compound, system, theory, remark, transition-state energy relative to the gas-phase molecule and pristine glass [eV]
a-InGaZnO4, "reaction Ga-O + H2 → Ga-H + H-O of one molecule with one Ga-O bond, lowest located in a site search for this bond type", PBE0-D3(BJ) on r2SCAN+rVV10 geometries, "barely checked against measurements; a learned potential made the glass; probably about 0.2 eV too low, to judge by coupled cluster on molecules; the search is unsure in glasses with a metal; reducing the cations instead may be far more favourable; the attacked bond doesn't fully break", 0.93